With r2SCANh, we obtain for Ba1 N2 Zn2 (space group I4$_1$/amd, #141) a computed minimum direct band gap of 1.80 eV, a volumetric mass density of 5.38 g/cc and an energy relative to competing phases of 71 meV/atom.
With r2SCAN+U, we obtain for CuWO$_4$ (copper(II) tungstate) (space group P2$_1$/c, #14) a computed minimum direct band gap of 2.30 eV.